Simulation summary

compound & system & method & remark & log10 of the reaction rate per free site in s⁻¹ from the gas phase at 1 Torr and 25 °C & log10 of the reaction rate per free site in s⁻¹ from the gas phase at 1 Torr and 250 °C & log10 of the reaction rate per free site in s⁻¹ from the gas phase at 1 Torr and 600 °C & log₁₀[k(25 °C)/s⁻¹] for reaction from the adsorbed complex & log₁₀[k(250 °C)/s⁻¹] for reaction from the adsorbed complex & log₁₀[k(600 °C)/s⁻¹] for reaction from the adsorbed complex \\
\hline
Si(110), with one H on each top Si atom & etch step H2O2(g) → H2O (near the surface, with no covalent bond to it) + O (on the site's own Si and its neighbour Si), with the surface's Si-Si (the named bond) parted (the first reaction of H2O2 near the Si-Si chain bond of (*Si)(*SiH)Si(OH)2; once the site has reacted with 1 H2O), 1.25 nm² cell & transition-state theory on rev-vdW-DF2//r2SCAN+rVV10 & r2SCAN+rVV10 missed its lab check on barriers; another bond may react more easily & 0.8 & 1.1 & 1.5 & 3.2 & 7.1 & 9.4 \\